crystal, space group, case, theory, remark, result
Ru (single atom) / free-standing pristine 1L GaS, -, -, HSE06+rVV10 on r²SCAN+rVV10 geometries, the same calculation in r2SCAN+rVV10 missed its lab check, "binding energy (at its deepest site, against the free atom, positive if bound) 4.75 eV"
single W atom on unsupported pristine single-layer graphene at 2% equibiaxial tensile strain, -, -, RPBE on r²SCAN+rVV10 geometries, the same calculation in r2SCAN+rVV10 missed its lab check, "binding energy (at its deepest site, against the free atom, positive if bound) 0.17 eV; energy relative to the free atom (at the transition state for passing through) 4.79 eV"
Cu, "Fm-3m, cubic", "Cl-P complex formed by replacing two Cu atoms with one Cl and one P, 108 atoms in the defect-free supercell", DFT-r2SCAN, "this method missed its lab check on indium's pairs in Cu and Ag; the two sharing one site, which wasn't tried, may be lower", "binding energy (of the most stable configuration found, positive if they attract) 0.219 eV"
one Ag atom on free-standing graphene with a divacancy whose 4 rim atoms are replaced by N, -, -, r²SCAN+rVV10, this method missed its lab check, "binding energy (at its deepest site, against the free atom, positive if bound) 2.53 eV; energy relative to the free atom (at the transition state for passing through) -2.29 eV; energy relative to bulk Ag (at its deepest site) 0.64 eV; energy relative to bulk Ag (at the transition state for passing through) 0.88 eV; energy relative to an adatom on the pristine sheet (at its deepest site) -2.25 eV; energy relative to an adatom on the pristine sheet (at the transition state for passing through) -2.01 eV"